Computed values

[HSE] TiRu2AgAl2 intermetallic (space group Cmmm, #65), in the unit cell of TiRu2RhAl2: average DOS within approximately ±0.2 eV of the Fermi level = 0.416 states/eV per atom
[GGA-PBEsol] BC8 Si, -1.5% strain applied along the [001] axis (remark: doubtful: differences from other cells or methods may come from unequal k-meshes, smearings or other settings): lowest q = 0 optical phonon frequency ν_opt (minus sign if imaginary) = 146.2 cm⁻¹
[HSE] SiGe7 (space group P-4m2), at 8 GPa: computed band gap = 0.83 eV
[vdW-DF2] cadmium lead arsenide (CdPbAs2) (space group P-4m2, #115): volume per atom = 34.4 Å³/atom
[GGA-PBEsol] CoPt5Cu6 (space group P-62m): mixing enthalpy with respect to P63/mmc CoCu and P63/mmc PtCu = 16.40 meV/atom, Poisson's ratio (Voigt–Reuss–Hill average) = 0.345, polycrystalline longitudinal sound velocity = 4.624 km/s, transverse sound velocity v_t of the polycrystalline aggregate = 2.251 km/s, Debye temperature from elastic constants = 319.6 K
[GGA-PBEsol] AsInO4 (space group Cmmm, #65): volume per atom = 11.1 Å³/atom
[HSEsol] ordered In0.5Al0.5P0.5Sb0.5 (space group P2221, #17): computed direct gap E_g,dir = 0.844 eV
[r²SCAN] hafnium vanadium oxide (HfVO4) (space group I41md, #109) (remark: without LO-TO splitting): maximum zone-center phonon frequency (no LO-TO splitting) = 809 cm⁻¹